Computed values

hydroxylated α-quartz SiO2(10-10) with 7.6 vicinal silanols nm⁻², etch step (*O)Si(OH)3 + H2O(g) + H2O(g) → *OH + H2O(g) + Si(OH)4(g) (H2O breaking the last Si-O back bond, with a second H2O as the proton's relay; once the site has reacted with 2 H2O), in-plane cell area of 1.31 nm² / r2SCAN+rVV10 / zero-point correction to the co-adsorption energy of both molecules before reaction 0.23 eV